Compound	System	Theory	Remark	Gibbs energy of the fourth intermediate relative to the separated reactants (adduct, 25 °C) [kJ/mol]	Gibbs energy of the fifth intermediate relative to the separated reactants (adduct, 25 °C) [kJ/mol]	Gibbs energy of the sixth transition state relative to the separated reactants (Si-N breaks, 25 °C) [kJ/mol]	Gibbs energy of the product complex relative to the separated reactants (25 °C) [kJ/mol]
the aqueous cleavage of the Si-N bond of Si(NH2)2(OH)-NHSiH3 (a cluster model of silicon nitride) by OH⁻	4 further explicit waters, etchant at 1 mol/L, associative path	r2SCAN-D4/SMD//B3LYP-D4	this method missed its lab check	17.5	19.2	20.4	-35.8